compound & space group & system & method & remark & formation energy [eV] \\
\hline
Sr3Ag2 & R-3 & neutral Ag-on-Sr antisite (4-fold site), 30-atom cell, Ag-rich & DFT (r2SCAN) & - & 0.71 \\
AgS2 & Pa-3 & neutral S vacancy, 24-atom cell, S-rich & DFT (PBEsol) & - & 1.21 \\
Ti₃VGe₄Si₄ & C2 & v_Ge⁰ center (next to 3 Ge, 2 Si, 2 Ti and 3 V), 36-atom cell, from the pure elements & hybrid DFT (HSE06) & doubtful: it includes the strain energy of another functional's geometry & 1.87 \\
PtZn2Al & P63/mmc & neutral Al vacancy, 32-atom cell, from the pure elements & hybrid DFT (HSE06) & doubtful: it includes the strain energy of another functional's geometry & 1.92 \\
HfCoAs & Pnma & neutral H interstitial, 24-atom cell, from the pure elements & DFT (PBEsol) & - & 0.37 \\
Fe11Co5 & P4/mmm & neutral Fe vacancy (site 1 of 4), 32-atom cell, Fe-rich & r2SCAN+rVV10 & doubtful: it includes the strain energy of another functional's geometry & 2.13 \\
Sr₆IrRh & Amm2 & Cᵢ⁰ center, 24-atom cell, from the pure elements & DFT (r2SCAN) & doubtful & 0.62 \\
HgBiAs & P3m1 & V_Hg⁰ center, 27-atom cell, from the pure elements & PET-OMAD-S (machine-learned potential) & - & 0.28 \\